DFT results

Crystal	Space group	Case	Method	Remark	Result
GeO	Pca2₁	2D form, 1-layer slab	HSEsol	-	ionization energy 6.55 eV
layered hexagonal MgMoN₂	-	point defect Ir_Mo, 1 of 8 replaced	PBEsol+DMFT	-	largest lasting moment of a d shell in the paramagnet 0.077 μB; largest instantaneous moment of a d shell 1.675 μB
Al₃Zn₂	P3̄m1	(112̄0) facet, t_film = 9.8 Å	PET-OMAD-S (machine-learned potential)	-	surface energy 0.99 J/m²
YAgAl	P31m	-	r²SCAN	-	lattice constant a 7.224 Å; lattice constant c 4.231 Å
As₄MoTa	Cm	point defect Zr_Ta, 1 of 6 replaced	r²SCAN	-	density of states within about 0.4 eV of the Fermi level 0.393 states/eV per atom
AlCrFe₂	F4̄3m	-	GGA-PBEsol	doubtful	volume 11.5 Å³ per atom
Mo₂NbO₁₀V	P4mm	point defect Vac_O⁰ (next to 1 Mo and 1 Nb), supercell size: 28 atoms	PBEsol+DMFT	-	largest lasting moment of a d shell in the paramagnet 0.739 μB; largest instantaneous moment of a d shell 1.645 μB
Ca₂FeO₆W	R3	-	PBEsol+DMFT	-	largest lasting moment of a d shell in the paramagnet 3.786 μB; largest instantaneous moment of a d shell 3.824 μB
CdCs₂F₆Li	Fm3̄m	-	MS0	-	volume 16.6 Å³ per atom
D019 InNi₃	-	point defect Nb_In, 1 of 6 replaced	GGA-PBEsol	-	density of states within about 0.4 eV of the Fermi level 1.143 states/eV per atom; largest spin moment on one atom 0.000 μB
FeB	Cmcm	Ag substituting for Fe, 1 in 12	r²SCAN	-	density of states within about 0.4 eV of the Fermi level 0.462 states/eV per atom; spin polarisation near the Fermi level -45.91 %; net spin moment of the cell 20.9 μB; largest spin moment on one atom 2.270 μB
Al₅Ni₄Ru	P4/mmm	-	GGA-PBEsol	-	density of states within about 0.2 eV of the Fermi level 0.464 states/eV per atom; shear modulus (Hill average) 87.71 GPa; Young's modulus (Hill average) 226.3 GPa; elastic constant C11 245.3 GPa; elastic constant C12 143.4 GPa; elastic constant C13 146.2 GPa